DFT results

crystal; symmetry; case; functional; remark; result
amorphous LaAlO₃ network; -; reaction Al-O + H2 → Al-H + H-O of one molecule with one Al-O bond, minimum over the sampled bonds of this type; r²SCAN on r²SCAN+rVV10 geometries; "barely checked against measurements; a learned potential made the glass; probably about 0.2 eV too low, to judge by coupled cluster on molecules; the search is unsure in glasses with a metal; the molecule may have easier ways to react; the attacked bond doesn't fully break"; transition-state energy (relative to the free gas and the empty glass) 1.00 eV
monoclinic (P21/c) HfO2 with Be on 3.12% of the cation sites and compensating vacancies on 1.56% of the O sites; -; clamped to the polar phase's (111) plane at -2% biaxial strain, in its own lowest orientation, one quasi-random Hf31BeO63 cell; LDA; "not checked against measurements; the monoclinic phase is strongly distorted"; "shortest edge of the pseudocubic cell 5.000 Å; middle edge of the pseudocubic cell 5.080 Å; longest edge of the pseudocubic cell 5.249 Å"
the reaction cod* + O* → cyclo[CH2CH2CHCHCH2CHCHCH]* + OH* on Pt(111); -; cod: 1,5-cyclooctadiene; harmonic transition-state theory on rev-vdW-DF2; this method missed its lab check on barriers; "log10 of the forward rate constant in s⁻¹ (200 °C, per site at unit coverages) 3.7; log10 of the forward rate constant in s⁻¹ (300 °C, per site at unit coverages) 5.3; log10 of the forward rate constant in s⁻¹ (400 °C, per site at unit coverages) 6.5; log10 of the backward rate constant in s⁻¹ (300 °C, per site at unit coverages) 2.4"
alpha-quartz SiO2; P3221; Hf on Si's site next to interstitial Li, charge +1, atom: Hf with 4 O at 1.90 to 1.97 Å, part of the defect; r²SCAN ΔSCF; "such values missed their lab check, which had only other elements; the frozen core may make Hf's shifts 10 to 20% too large"; "core-level Hf 4f binding-energy shift (relative to Hf on Si's site at charge 0) 1.29 eV; initial-state part of the Hf 4f shift (relative to Hf on Si's site at charge 0) 1.32 eV; final-state (screening) part of the Hf 4f shift (relative to Hf on Si's site at charge 0) -0.03 eV"
amorphous GaZnO_x (Ga/Zn = 1/2); -; O atom (neighbours Ga at 1.84 Å (which has 4 O), Zn at 2.03 Å (5 O), Zn at 2.04 Å (5 O), Zn at 2.04 Å (4 O)), pristine, quenched model 1, 1 eV broadening, energies calibrated against the measured ZnO peak; LAK with a full core hole on r²SCAN geometries; "such values missed their lab check; a learned potential made the glass"; "onset of the O K-edge absorption (where the cross-section reaches 0.25 Mb) 532.45 eV; centroid of the O K-edge absorption (over 528 to 548 eV) 538.69 eV; peak energy of the O K-edge absorption (1st of 2 peaks) 537.0 eV; peak energy of the O K-edge absorption (2nd of 2 peaks) 541.5 eV"
cubic diamond (C); -; cobalt substitutional, charge -1, spin 1, about C3v symmetry, nucleus: Co with 4 C at 1.76 Å, part of the defect and with the most spin; HSE; "transition-metal guests' couplings missed their lab check; the orbital term is left out, and may be large"; "isotropic ⁵⁹Co hyperfine coupling a -46.0 MHz; axial ⁵⁹Co hyperfine coupling b (A∥ = a + 2b) -113 MHz"
gas-phase ligand exchange NbH3Cp2 + AlH3 → NbH4Cp + AlH2Cp; -; -; transition-state theory with Eckart tunneling on ωB97M-V//ωB97X-D3(BJ); "not checked against measurements; in ωB97M-V at 300 °C it's limited by the products' separation, so only an upper bound"; "log10 of the rate constant in cm³ molecule⁻¹ s⁻¹ (100 °C, high-pressure limit) -36.6; log10 of the rate constant in cm³ molecule⁻¹ s⁻¹ (200 °C, high-pressure limit) -30.1; log10 of the rate constant in cm³ molecule⁻¹ s⁻¹ (300 °C, high-pressure limit) -25.7; log10 of the rate constant in cm³ molecule⁻¹ s⁻¹ (400 °C, high-pressure limit) -22.7"
clean Cu(110) surface after addition of 11.2 Br/nm²; -; recoil ejection of Br from the surface, topmost Br, bonded to 2 Cu atoms of the slab, initial velocity along the outward normal, 0.72 nm² supercell, T = 0 K; r²SCAN+rVV10 on r²SCAN geometries; the same calculation in r2SCAN missed its lab check on differences between elements' cohesive energies; frozen-atom removal energy (to take neutral Br far away with every atom frozen) 3.84 eV